1. tetragonal CaNi₂As₂ in P4/nmm, tetragonal, -3% equibiaxial strain in (001): PBEsol+DMFT largest local d moment surviving at long times in the paramagnet 0.123 μB, maximum short-time (τ = 0) d-shell moment 0.993 μB, quasi-particle mass in units of the bare band mass 1.321
2. tetragonal Nb₆IrCo in I4/mmm, tetragonal, in the unit cell of V₆IrCo: PBEsol+DMFT largest local d moment surviving at long times in the paramagnet 0.187 μB, maximum short-time (τ = 0) d-shell moment 1.705 μB, quasi-particle mass in units of the bare band mass 1.137
3. monoclinic C₈H₁₈P₂O₄ in C2/m, monoclinic: r2SCAN+rVV10 (remark: doubtful: the cell isn't fully relaxed) E_f -0.40 eV/atom
4. hexagonal BaSn₃O₄ in P6̄2c, hexagonal: HSE06 average electron effective mass 0.51 m0